Simulation summary

[r²SCAN] In₃Ag₅ (P3m1), neutral silver monovacancy (site 2 of 5), 32 atoms per supercell: mean density of states in a window of roughly ±0.4 eV centred on E_F = 0.325 states/eV per atom
[r2SCAN+SOC] Pd₂B (Pnnm), nitrogen replacing boron, sublattice concentration 1/8: mean density of states in a window of roughly ±0.4 eV centred on E_F = 0.257 states/eV per atom
[SCAN] AuPd₅As (P4/mmm): mean density of states in a window of roughly ±0.4 eV centred on E_F = 0.524 states/eV per atom
[GGA-PBEsol] Rh₄La₂Ge₃Si (P4̄m2), silver replacing rhodium (site 1 of 3), sublattice concentration 1/16: mean density of states in a window of roughly ±0.4 eV centred on E_F = 0.635 states/eV per atom
[SOGGA] In₉Rh₂ (P2₁/c): mean density of states in a window of roughly ±0.4 eV centred on E_F = 0.345 states/eV per atom
[HSE] SnPd₄BaP₂ (P4/mmm), neutral palladium antisite on the tin site, 32 atoms per supercell: mean density of states in a window of roughly ±0.4 eV centred on E_F = 0.429 states/eV per atom
[GGA-PBEsol] Ru₂TaHf₃ (P4/mmm), neutral ruthenium antisite on the tantalum site, 24 atoms per supercell: mean density of states in a window of roughly ±0.4 eV centred on E_F = 0.638 states/eV per atom
[GGA-PBEsol] TlNaSbCl₆ (P312), neutral native thallium interstitial, 27 atoms per supercell: mean density of states in a window of roughly ±0.4 eV centred on E_F = 0.037 states/eV per atom
[GGA-PBEsol] Pb₆Se₅ (C2/m), bismuth replacing lead (site 2 of 2), sublattice concentration 1/18: mean density of states in a window of roughly ±0.4 eV centred on E_F = 0.270 states/eV per atom
[DFT-LDA] PbAgCs₂Br₆ (I4/m): mean density of states in a window of roughly ±0.4 eV centred on E_F = 0.150 states/eV per atom
[rSCAN] AlTa₂Ti₂C₃ (P3m1): mean density of states in a window of roughly ±0.4 eV centred on E_F = 0.276 states/eV per atom
[DFT-LDA] Pb₁₁SnAg₂Ni₆ (Pm): mean density of states in a window of roughly ±0.4 eV centred on E_F = 0.522 states/eV per atom
[r2SCAN+SOC] NbTa₁₁ (Cmmm): mean density of states in a window of roughly ±0.4 eV centred on E_F = 1.296 states/eV per atom
[r²SCAN] Al₄Ti₂Y (I4/mmm), neutral nitrogen interstitial, 28 atoms per supercell: mean density of states in a window of roughly ±0.4 eV centred on E_F = 0.725 states/eV per atom
[HISS] Mo₃TiSe₇Te (P1), neutral oxygen interstitial, 24 atoms per supercell (remark: doubtful: the average over energy may be far from the value at the Fermi level itself, and can even change the other way): mean density of states in a window of roughly ±0.4 eV centred on E_F = 0.050 states/eV per atom
[r2SCAN+rVV10] Ta2W2S3Se5 (P3m1): mean density of states in a window of roughly ±0.4 eV centred on E_F = 0.328 states/eV per atom
[r2SCAN+rVV10] Co₄Ca₂Ge₃P (P4mm), nickel replacing cobalt (next to 2 Ge and 2 P), x_Ni = 25%: mean density of states in a window of roughly ±0.4 eV centred on E_F = 0.444 states/eV per atom, spin polarization near E_F = 4.12 %, total spin moment per cell = 1.435 Bohr magnetons, highest spin magnetic moment among all atomic sites = 1.170 Bohr magnetons
[HSE] WAl5 (P6322), Hg substituting for Al (site 1 of 3), 1 in 30: mean density of states in a window of roughly ±0.4 eV centred on E_F = 0.151 states/eV per atom
[HSE] BaMg2LaCo (P4/mmm), neutral La-on-Mg antisite, 30-atom cell: mean density of states in a window of roughly ±0.4 eV centred on E_F = 0.556 states/eV per atom
[HISS] Bi₄Ag₃MgSr₂ (P4̄m2): mean density of states in a window of roughly ±0.4 eV centred on E_F = 0.105 states/eV per atom
[rVV10] cuprous telluride (C2/m), neutral native copper interstitial, 24 atoms per supercell: mean density of states in a window of roughly ±0.4 eV centred on E_F = 0.273 states/eV per atom
[v2-sregTM] L12 SnPt₃ (Pm3̄m), ruthenium replacing tin, sublattice concentration 1/8: mean density of states in a window of roughly ±0.4 eV centred on E_F = 0.660 states/eV per atom, spin polarization near E_F = -0.27 %, highest spin magnetic moment among all atomic sites = 0.520 Bohr magnetons
[HISS] GaZnSr (Imm2): mean density of states in a window of roughly ±0.4 eV centred on E_F = 0.330 states/eV per atom
[GGA-PBEsol] MgNi2 (Fd-3m), Ag substituting for Ni, 1 in 16: mean density of states in a window of roughly ±0.4 eV centred on E_F = 0.898 states/eV per atom
[GGA-PBEsol] NiCu2Al (P4/mmm), Zn substituting for Al, 25% Zn: mean density of states in a window of roughly ±0.4 eV centred on E_F = 0.375 states/eV per atom
[GGA-PBEsol] SrZn3Ga (I4mm), Al substituting for Ga, 1 in 5: mean density of states in a window of roughly ±0.4 eV centred on E_F = 0.444 states/eV per atom
[r²SCAN] RuV₂ (I4/mmm), neutral ruthenium monovacancy, 27 atoms per supercell: mean density of states in a window of roughly ±0.4 eV centred on E_F = 0.808 states/eV per atom
[GGA-PBEsol] Ag2V3S6Te (P-62m), N substituting for S (4-fold site), 16.7% N: mean density of states in a window of roughly ±0.4 eV centred on E_F = 0.499 states/eV per atom
[rVV10] ZrHfSeTe₃ (Cm): mean density of states in a window of roughly ±0.4 eV centred on E_F = 0.273 states/eV per atom
[vdW-DF-C09] IrIn3 (Pnma): mean density of states in a window of roughly ±0.4 eV centred on E_F = 0.388 states/eV per atom
[HSE] NiZr₂AsP (P6₃/mmc), neutral nickel antisite on the zirconium site, 30 atoms per supercell: mean density of states in a window of roughly ±0.4 eV centred on E_F = 0.294 states/eV per atom
[HSE06+D3(BJ)] YSnSe2O (P4/nmm), neutral Se-on-Sn antisite, 30-atom cell (remark: doubtful): mean density of states in a window of roughly ±0.4 eV centred on E_F = 0.148 states/eV per atom